According to r²SCAN, Al₂PBr₃ [I4̄2d, tetragonal] has a K0 of 20 GPa.